r2SCAN+rVV10 predicts that rhombohedral AsLa3Se3 (R3c, No. 161) has a theoretical band gap of 1.20 eV.
HSE06 gives triclinic Mg4In3Al5S16 (magnesium indium aluminum sulfide) (P-1, No. 2) a theoretical band gap of 3.22 eV.